When the Zn_{Ga} defect (site 2 of 3) in Mg₂CuGa₈ [Cmmm] (1 in 24) is calculated with r2SCAN meta-GGA, the substitution energy is 0.0 eV.
We ran r2SCAN meta-GGA on a (001) slab of Sr₂Pb [Pnma] (10.1 Å film) and found that its ionization energy is 2.6 eV.
We ran PET-MAD-S 1.6 (machine-learned potential) on FrKI2 [R-3m] and found that its volume is 54 Å³/atom.
We ran DFT (PBEsol) on NaMo6Se8 [R-3] and found that its density of states within about 0.4 eV of the Fermi level is 0.552 states/eV per atom.
When a (110)-oriented slab of W₂Mo₃ (about 9 Å thick) is calculated with r2SCAN meta-GGA, the density of states within about 0.2 eV of the Fermi level is 0.741 states/eV per atom.
We ran HSE06 hybrid DFT on a (010) slab of SrHN [Cmcm] (12.6 Å film) and found that its computed smallest direct gap is 1.647 eV.
When a (110) film of GdCu (about 12 Å thick, with Ag for the outermost Cu) is calculated with DFT (PBEsol), the work function is 3.3 eV.
We ran HSEsol on the Br_{S} defect (next to 1 Ag, 1 In and 2 Sb) in AgInSbS₄ [Imma] (1 in 16) (remark: doubtful: the cells may differ in a second way, such as a distortion that only some of them made, so their differences needn't come from the stated change) and found that its density of states within about 0.4 eV of the Fermi level is 0.174 states/eV per atom.